Calculated properties

the gas-phase dissociation W(OH)⁺ → W + OH⁺ by ωB97M-V//ωB97X-D3(BJ) (remark: not checked against measurements; includes a large, rough spin-orbit shift; a ground state's spin is unsure) => dissociation energy at 0 K 10.13 eV
formation of the Cl⁺ fragment ion from gaseous GaCl2(NC4H8)⁺ by neutral loss of GaCl(NC4H8), ligand: pyrrolidino by ωB97M-V//ωB97X-D3(BJ) (remark: not checked against measurements) => dissociation energy at 0 K 9.32 eV
NH2⁻ loss from La(NH2)2⁻ to form La(NH2) in the gas phase by ωB97M-V//ωB97X-D3(BJ) (remark: not checked against measurements) => dissociation energy at 0 K 3.76 eV
gas-phase dissociation Nb(vinyl)F4⁺ → Nb(vinyl)F3⁺ (rearranged) + F by ωB97M-V//ωB97X-D3(BJ) (remark: not checked against measurements) => dissociation energy at 0 K 2.98 eV